{"formula": "CaLa2SnO6", "sg": "R3", "xc": "DD-r2SCANH", "calculated energy gap [eV]": 6.65}